Calculated properties

## AlCr3B4 (space group Pmmm, #47)
r2SCAN results
number of 3d electrons per chromium atom in filled states: 5.2
occupied Cr 3d band center relative to the Fermi level: -2.70 eV
number of 3p electrons per aluminum atom in filled states: 2.0
occupied Al 3p band center relative to the Fermi level: -4.51 eV
number of 2p electrons per boron atom in filled states: 2.5
occupied B 2p band center relative to the Fermi level: -5.88 eV

## Ni14GeAs (space group P4/mmm)
r2SCAN results
number of 4s electrons per arsenic atom in filled states: 1.7
occupied As 4s band center relative to the Fermi level: -12.71 eV
number of 4p electrons per arsenic atom in filled states: 3.7
occupied As 4p band center relative to the Fermi level: -5.78 eV

## BaMnC (space group P4/nmm)
r²SCAN+rVV10 results
number of 5p electrons per barium atom in filled states: 6.0
occupied Ba 5p band center relative to the Fermi level: -14.32 eV
number of 3d electrons per manganese atom in filled states: 5.7
occupied Mn 3d band center relative to the Fermi level: -2.97 eV
number of 2p electrons per carbon atom in filled states: 3.6
occupied C 2p band center relative to the Fermi level: -3.99 eV

## Ga3Mo2Zr4C3 (space group C2/c, #15)
r2SCAN results
number of 4d electrons per zirconium atom in filled states: 2.9
occupied Zr 4d band center relative to the Fermi level: -3.04 eV
number of 4d electrons per molybdenum atom in filled states: 5.1
occupied Mo 4d band center relative to the Fermi level: -3.19 eV
number of 4s electrons per gallium atom in filled states: 1.1
occupied Ga 4s band center relative to the Fermi level: -6.57 eV